indium phosphide (F-43m, cubic), biaxial tension, εxx = εyy, σzz = 0, z ⊥ (110); DFT (r2SCAN); separation of the indium–phosphorus neighbours most extended by the load when biaxially strained by 0%: 2.558 Å; separation of the indium–phosphorus neighbours most extended by the load when biaxially strained by 0.8%: 2.571 Å; separation of the indium–phosphorus neighbours most extended by the load when biaxially strained by 2%: 2.592 Å; separation of the indium–phosphorus neighbours most extended by the load when biaxially strained by 4%: 2.630 Å; separation of the indium–phosphorus neighbours most extended by the load when biaxially strained by 6%: 2.674 Å; separation of the indium–phosphorus neighbours most extended by the load when biaxially strained by 8%: 2.721 Å